{"formula": "Y4Sc3InN8", "sg": "Imm2", "case": "Hf substituting for Y (site 4 of 4), 1 in 8", "xc": "r2SCAN", "lattice constant a [Å]": 4.713, "lattice constant b [Å]": 4.713, "c-axis lattice parameter [Å]": 18.78, "doped-site bond distance d_avg, averaged over the 6 nearest neighbours [Å]": 2.269, "per-atom volume change ΔV/V_0 [%]": -1.788}
{"formula": "KCrSeTe(11-20)", "sg": "R3m", "case": "d_slab = 5.9 Å", "xc": "SevenNet-0 (machine-learned potential)", "γ_surf [J/m^2]": 0.29}
{"formula": "SrPdNiGa5", "sg": "Imm2", "case": "(010) surface, 17.8 Å film", "xc": "r2SCAN", "density of states N(E) averaged over approximately E_F ± 0.2 eV [states/eV per atom]": 0.372}
{"formula": "TiSnS4", "sg": "C2/m", "xc": "BEEF-vdW", "density of states N(E) averaged over approximately E_F ± 0.4 eV [states/eV per atom]": 0.194}
{"formula": "C11b MoGe2", "case": "hafnium substitutional on molybdenum, 1-in-16 replacement", "xc": "r2SCAN", "density of states N(E) averaged over approximately E_F ± 0.4 eV [states/eV per atom]": 0.262}
{"formula": "ordered Sn0.5Ge0.5Pb3", "sg": "P-42m", "xc": "SCAN", "calculated band gap [eV]": 0.00}
{"formula": "Rb2AsOF5(1 0 0)", "sg": "I4mm", "case": "d_slab = 5.9 Å", "xc": "PBEsol", "electron affinity [eV]": 2.66}
{"formula": "HfPtAl", "sg": "P-62m", "case": "(10-10) surface, 18.4 Å film", "xc": "vdW-DF2", "remark": "doubtful: it includes the strain energy of another functional's geometry", "γ_surf [J/m^2]": 1.65}
{"formula": "Mg2CoBr6", "sg": "P-31m", "case": "atomically thin sheet, 2-layer-thick film", "xc": "r2SCAN+rVV10", "calculated band gap [eV]": 1.61}
{"formula": "Ti4Ru5Al(1 0 1)", "sg": "P4/mmm", "case": "d_slab = 8.9 Å", "xc": "HSE06", "calculated band gap [eV]": 0.00}
{"formula": "CsAlTe3", "sg": "P21/c", "xc": "r2SCAN", "calculated largest spacing between adjacent energy levels near the Fermi level [eV]": 1.512, "calculated energy separation between the highest filled and lowest empty states [eV]": 1.512}
{"formula": "CuGeAsS(11-20)", "sg": "R3m", "case": "d_slab = 9.6 Å", "xc": "r2SCAN+SOC", "electron affinity [eV]": 4.74}
{"formula": "Ti5Mo(1 1 0)", "sg": "P-1", "case": "d_slab = 5.3 Å", "xc": "r2SCAN+SOC", "γ_surf [J/m^2]": 2.35}
{"formula": "SrRhSn", "sg": "P4/nmm", "case": "neutral vacancy on the rhodium sublattice, supercell of 24 atoms", "xc": "r2SCAN", "density of states N(E) averaged over approximately E_F ± 0.4 eV [states/eV per atom]": 0.677}
{"formula": "ordered Mg0.4Cd0.6S0.6Se0.4", "sg": "R3m", "xc": "r2SCAN+D4", "effective mass of electrons [m_0]": 0.19}
{"formula": "CoPt4Ni3Si4", "sg": "Pm", "case": "neutral hydrogen at an interstitial site, supercell of 24 atoms", "xc": "HSE06", "density of states N(E) averaged over approximately E_F ± 0.4 eV [states/eV per atom]": 0.153}
{"formula": "Nb3Au", "sg": "Pm-3n", "case": "arsenic substitutional on niobium, 1-in-24 replacement", "xc": "r2SCAN+SOC", "remark": "doubtful: it includes the strain energy of another functional's geometry", "energy of substitution [eV]": 0.03}
{"formula": "Fe3As(0001)", "sg": "P63/mmc", "case": "d_slab = 10.5 Å", "xc": "BEEF-vdW", "total magnetic moment per atom [Bohr magnetons per atom]": 1.91}
{"formula": "ordered Sr0.5Ca0.5CrO4(1 0 0)", "sg": "I-4m2", "case": "d_slab = 3.7 Å", "xc": "r2SCAN", "electron affinity [eV]": 4.19}
{"formula": "MgSnIn4S8", "sg": "R3m", "case": "lead substitutional on indium (6-fold site), 1-in-8 replacement", "xc": "WC", "density of states N(E) averaged over approximately E_F ± 0.4 eV [states/eV per atom]": 0.163}
{"formula": "FeCoPt6", "sg": "Fm-3m", "xc": "MACE-MPA-0 (machine-learned potential)", "volume per atom [Å³/atom]": 14.8}
{"formula": "CaNi4Sn6(0 0 1)", "sg": "I-42m", "case": "d_slab = 4.7 Å", "xc": "PBEsol", "density of states N(E) averaged over approximately E_F ± 0.2 eV [states/eV per atom]": 0.677}
{"formula": "MnFe3Ni3", "sg": "R3m", "case": "Pt substituting for Ni (site 1 of 3), 8.33% Pt", "xc": "r2SCAN", "density of states N(E) averaged over approximately E_F ± 0.4 eV [states/eV per atom]": 0.822, "spin polarization near E_F [%]": -60.24, "net spin magnetization integrated over the cell [μB]": 55.66, "maximum spin magnetic moment on a single atom [μB]": 3.375}
{"formula": "La2CoCrO6", "sg": "R-3", "xc": "r2SCANh", "remark": "doubtful", "calculated largest spacing between adjacent energy levels near the Fermi level [eV]": 2.297, "calculated energy separation between the highest filled and lowest empty states [eV]": 2.297}